First-principles data

With vdW-DF2, we obtain for the BH3 adsorption complex on clean W(110) (coverage 0.88 per nm², intact) a shortest bond from adsorbate B to surface W of 2.33 Å.